{"compound": "in-plane Cl diffusion along the coincidence interface between Rh(111) and Si-terminated 3C-SiC(111)", "system": "4:3 lattice match, 30° rotation, strains of 0.7% and 0.7% in SiC", "method": "DFT (r2SCAN)", "remark": "this method missed its lab check; an idealized interface", "energy of substitutional Cl relative to the lowest-energy Cl configuration there [eV]": 0.07, "relative energy of the substitutional Cl–vacancy pair on Rh sites, referenced to the most stable Cl state there [eV]": 0.00, "relative stability of the Cl interstitial/interstitialcy (energy above the lowest-energy Cl state there) [eV]": 2.03}
{"compound": "Cl diffusion along the coincidence interface of Cu(111) with two sheets of 2H-MoS2", "system": "19:12 lattice match, 6.6° rotation, strains of -0.2% and -0.2% in MoS2", "method": "RPBE+D4", "remark": "the same calculation in r2SCAN missed its lab check; an idealized interface", "energy of substitutional Cl relative to the lowest-energy Cl configuration there [eV]": 0.00, "relative energy of the substitutional Cl–vacancy pair on Cu sites, referenced to the most stable Cl state there [eV]": 0.25}